Simulation summary

Formula; Symmetry; Method; Re εr at 633 nm wavelength; Optical dielectric constant (imaginary part, 633 nm)
Sc5GeTe4; I4/m; r2SCAN; 7.8; 7.8